BaAg2F6 in C2/c was studied in r²SCAN, where its electron density-of-states effective mass equals 22 m₀, its N<sub>C</sub> (300 K) equals 2.6e+21 per cm³, its spacing of the two lowest conduction bands in the spin channel of the CBM equals 0.00 eV, its hole effective mass equals 19 m₀, its hole DOS effective mass equals 13 m₀ and its effective density of states in the valence band at 300 K equals 1.2e+21 per cm³.
La2YRhPd2Sn3 in Amm2 was studied in r²SCAN, where its color coordinate L* equals 75, its colour parameter a* equals 1, its CIELAB yellow-blue coordinate b* equals 0.00 and its chroma in the CIE L*a*b* colour space equals 1.